Computed values

Q: What does r2SCAN-D4//ωB97X-D3(BJ) give for the gas-phase dissociation GaMeF → GaMe + F (remark: not checked against measurements)?
A: The dissociation energy at 0 K is 4.25 eV.

Task: estimate the r2SCAN result for an In atom (bonded to 5 O; to 6 O without the defect; 2.47 Å from the defect) at an O vacancy holding two H (charge +2; as one H on metal and a hydroxyl; the missing O was bonded to 4 In; nearest metals In at 2.0 Å, In at 2.2 Å, In at 2.3 Å, In at 2.5 Å and Ga at 3.5 Å) in non-crystalline In–Ga–Zn oxide with [In]:[Ga]:[Zn] = 3:1:2 (remark: such values missed their lab check, which had only other elements; a learned potential made the glass; includes a lasting rearrangement of the glass).
Answer: ¹¹⁵In nuclear quadrupole coupling constant (C_Q) 176 MHz and η_Q 0.77

Task: estimate the r2SCAN+rVV10 result for the reaction Si-O + H2O → Si-OH + H-O of one molecule with one Si-O bond in ZrSiO4 with an amorphous structure (at one 1.67 Å bond picked for a low transition state, with the attacked Si bonded to 4 O, and the leaving O to 1 Si and 2 Zr at angles of 98° and 105° to the bond, before the molecule comes) (remark: a learned potential made the glass).
Answer: Bader charge on the attacked Si atom 3.22 e and AIM charge on the departing oxygen atom -1.48 e

Q: What does rev-vdW-DF2 give for the reaction CHNH2* → NH2* + CH* on Mo(111) (remark: this method missed its lab check)?
A: The forward activation barrier from the adsorbed reactant is 0.48 eV.

Q: What does r2SCAN give for an O atom (bonded to 2 In, 1 Ga and 1 Zn; 2.89 Å from the defect) at interstitial H (charge +1; as a hydroxyl; nearest metals Zn at 2.5 Å, Zn at 2.6 Å, Ga at 2.7 Å, In at 2.7 Å and In at 2.9 Å) in amorphous In-Ga-Zn oxide (In:Ga:Zn = 2:2:1) (remark: not checked against measurements; a learned potential made the glass; without the cell's charged background, about 0.2 eV higher per unit of positive charge; with the core hole its sign may differ)?
A: The initial-state contribution to the O 1s binding energy shift from the average over O atoms in the defect-free film is 0.56 eV and the initial-state O 1s core-level binding energy shift relative to the same atom in the defect-free structure is 0.01 eV.

Q: What does transition-state theory on ωB97M(2)//PBE0-D3(BJ) give for the gas-phase reaction TiCp(NMe2)3 → TiCpH(NMe2)2 + MeN=CH2 (remark: not checked against measurements)?
A: The log10 of the high-pressure-limit rate constant in s⁻¹ at 200 °C is -11.5, the log10 of the high-pressure-limit rate constant in s⁻¹ at 300 °C is -7.3 and the log10 of the high-pressure-limit rate constant in s⁻¹ at 400 °C is -4.4.

Q: What does r2SCAN+rVV10 give for CH on S's site in free-standing monolayer 1T-SnS2 (remark: such values missed their lab check)?
A: The transition level ε(+/2+) measured from the VBM is -0.27 eV, the transition level ε(+/2+) measured down from the CBM is 2.22 eV, the ε(+2/+1) vs. vacuum is -7.38 eV, the transition level ε(-/+) measured from the VBM is 0.78 eV, the transition level ε(-/+) measured down from the CBM is 1.17 eV and the ε(+1/-1) vs. vacuum is -6.33 eV.

Q: What does PBEsol ΔSCF on r2SCAN+rVV10 geometries give for a surface Ta atom (bonded to 5 N, and to 2 C of the adsorbate; 0.6 Å below the adsorbate-free surface's top heavy atom; one of 2 alike) beside intact adsorbed pyridine on bare cubic TaN(100), distorted (coverage 0.65 per nm²) (remark: its lab check passed, but had no case like this; the thin slab distorts; the surface is metastable, as it has a lower form; the slab is probably too thin, so it may be 0.4 eV off; its calibration, in a metal, may not carry over)?
A: The tantalum 4f7/2 electron binding energy below the Fermi level after calibration against a single experimental peak is 23.74 eV.

Task: estimate the TASK on r2SCAN geometries result for Ge (Fd-3m) with Ga on 3.12% of the Ge sites (1.4×10²¹ cm⁻³) (periodic array of neutral dopants, at the undoped r2SCAN lattice, no spin-orbit coupling, conduction band edge taken at L) (remark: not checked against measurements).
Answer: distance of E_F below the VB edge 0.529 eV and conduction band minimum relative to the Fermi level 1.282 eV

Task: estimate the r2SCAN+rVV10//rev-vdW-DF2 result for the surface step CH3C(O)CHCCHC* + O* → CH2C(O)CHCCHC* + OH* on the (0001) face of ruthenium (remark: not checked against measurements).
Answer: reaction energy relative to isolated adsorbed species, without coadsorbate interactions 0.39 eV

Task: estimate the r2SCAN+rVV10 result for the reaction Hf(OiPr)4 → Hf(OiPr)3* + OiPr* (Hf(OiPr)4 = tetraisopropoxohafnium) on amorphous Ta2O5 with 4.7 OH per nm² (1.27 nm² cell) (remark: crowded by its periodic images; one patch of a glass that a learned potential made; the saddle may be that of another motion; the slab has a lower form).
Answer: Hf–O separation at the saddle point for the bond that forms 2.09 Å, O–Ta separation at the saddle point for the bond that forms 1.89 Å, d_TS(Hf–O) of the bond cleaved in the reaction 3.27 Å and TS imaginary frequency (lower bound) 29 cm-1

Task: estimate the LC-ωPBE-D3(BJ)/SMD//B3LYP-D4 with no outer waters result for the aqueous conversion of [Ce(H2PO4)(H2O)7]²⁺ (square antiprismatic, doublet, ligand bound by 1 phosphoryl O, protonated at phosphoryl O ×2) to [Ce(H2PO4)(H2O)6]²⁺ (capped trigonal prismatic, doublet, ligand bound by 1 phosphoryl O, protonated at phosphoryl O ×2) (balanced by liquid water; ligand, in any protonation state: phosphate) (remark: not checked against measurements).
Answer: change in standard Gibbs free energy at 25 °C -1.3 kJ mol⁻¹

Q: What does r2SCAN give for an O vacancy with two H inside, in amorphous InZnO (cation ratio In:Zn = 1:5) (mean over sites) (remark: a learned potential made the glass; not checked against measurements; in r2SCAN it would probably ionise first at some sites)?
A: The lowest E_m for one H jump from metal to metal, charge 0 is 0.88 eV.

Q: What does transition-state theory on HSE06-D3(BJ)//r2SCAN+rVV10 give for the reaction Hf(NMe2)4 → Hf(NMe2)3* + NMe2* (with further changes of bonds; Hf(NMe2)4 = tetrakis(dimethylamido)hafnium) on hydroxylated wurtzite ZnO(0001) (5.6 bridging OH/nm²) (1.08 nm² cell, gas at 10 Pa) (remark: r2SCAN+rVV10 missed its lab check on sticking probabilities; crowded by its periodic images; other bonds change too; the polar slab has an unscreened field; the saddle may be that of another motion; with estimated vibrations)?
A: The log10 of the back-reaction rate constant in s⁻¹ at 250 °C is 1.6.

Q: What does LAK on r2SCAN geometries give for an H atom (neighbours Zn at 1.63 Å (which has 3 O), Ga at 1.68 Å (4 O); nearest O at 2.49 and 2.50 Å) at an O vacancy holding two H (charge 0; as two H on metals; the missing O was bonded to 2 Ga and 1 Zn; nearest metals Ga at 1.9 Å, Zn at 2.1 Å, Ga at 2.5 Å, Ga at 3.1 Å and Zn at 3.4 Å) in amorphous InGaZnO4 (remark: such values missed their lab check, which had only other elements; a learned potential made the glass)?
A: The ²H quadrupolar coupling constant (C_Q) is 0.082 MHz and the η_Q is 0.34.

Q: What does rev-vdW-DF2 give for CH2CHC(O)CHCHCHCH* → CH2CHC(O)CHCHCHC* + H* on Ni(111) (remark: close to its periodic image, so may depend on the cell's size)?
A: The stretched C-H bond length in the TS geometry (bond breaking) is 1.77 Å, the rigid-slab imaginary frequency at the first-order saddle point, given as a positive number is 707 cm-1, the total net Bader charge of the adsorbed species in the TS geometry is -1.16 e and the change in forward activation energy on including zero-point energy is -0.14 eV.